Computed values

Formula	Symmetry	System	Theory	Remark	Result
orthorhombic Cu1 Sb1 Se1	Pnma	-	HSE06	-	computed least direct gap 0.49 eV; computed band gap with spin-orbit coupling 0.23 eV
tetragonal Hf2 Si2 Ta1	P4/mbm	-	r2SCAN	-	energy of formation -0.84 eV per atom
In5P3S3	Pmm2	-	r2SCAN+rVV10	-	volume 26.2 Å³ per atom
trigonal Nb2 Ni1 O9 Sr3	P-3m1	-	r2SCAN	-	density 5.67 g/cm³; energy above competing phases -28 meV/atom; cohesive energy 6.19 eV/atom
cubic Ni3 Sb4 Zr3	I-43d	spin-unpolarized	r2SCAN	-	density 8.28 g/cm³; cohesive energy 4.84 eV/atom
ScNi2	Fd-3m	(311) surface, no spin	r2SCAN	-	surface energy 2.06 J/m²
trigonal B1 F4 Li1	P3₁21	-	HSE06	-	computed least direct gap 10.88 eV
rhombohedral H6 Mg1 Ni3	R3	(0001) surface plane, spin-unpolarized	r2SCAN	-	surface energy 0.72 J/m²
Fe2Co2Al	R-3m	j: 0.4, double counting: fixed, bands: pbesol, kelvin: 600	PBEsol+DMFT at 600 K with J = 0.4 eV and a fixed double counting, paramagnetic	-	paramagnet's gap by DMFT 0.0 eV; mass enhancement by DMFT 2.37; electronic heat capacity coefficient γ by DMFT, per formula unit 103.8 mJ/(mol K²); paramagnet's largest lasting local moment along one axis by DMFT 1.27 μB; largest instantaneous local moment along one axis by DMFT 1.97 μB
Fe4Co5	I4/mmm	-	r2SCAN	-	energy of formation -0.20 eV per atom
orthorhombic Co1 Ge2 Y1	Cmcm	-	r2SCAN	-	bulk modulus 115 GPa
K2PO3F	Pnma	-	r2SCAN	-	bulk modulus 32 GPa
hexagonal Pb1 Te1	P6₃/mmc	(10-13) surface plane	r2SCAN+rVV10	-	surface energy 0.42 J/m²
monoclinic Sb5 Sc6 Te1	C2/m	-	r2SCAN	-	net moment 0.00 μB per atom
orthorhombic Al1 O1 Ti3	Cmcm	-	r2SCAN	-	density 4.52 g/cm³; energy above competing phases 2 meV/atom; cohesive energy 5.48 eV/atom; states at Fermi level 0.57 per eV per atom
cubic Ga1 Sb1 Ti6	Pm-3	-	PBEsol	-	resistivity at 300 K of a square wire 8 nm wide 110.4 μΩ cm
orthorhombic P2 Ti1	Pnma	-	the RPA on formation and cohesion (on r2SCAN's orbitals)	from hcp Ti	formation energy by the RPA -0.83 eV per atom
hexagonal C1 Rh1 V2	P6₃/mmc	(10-10) surface plane	r2SCAN	-	work function 4.55 eV
rhombohedral Al2 B2 O7 Pb1	R32	-	r2SCAN	-	net moment 0.00 μB per atom
monoclinic As2 O9 Sr2 V1	Cc	-	HSE06	-	energy of formation -2.27 eV per atom
Li8Bi2Te	Immm	-	r2SCAN	-	energy of formation -0.76 eV per atom
cubic F6 Zn1 Zr1	Fm-3m	(100) surface plane	r2SCAN	-	ionization potential 9.94 eV
NiAsO3	P1	-	r2SCAN+U	-	computed band gap 2.48 eV
Li4BaBi2	R-3m	-	r2SCAN+rVV10	-	net moment 0.00 μB per atom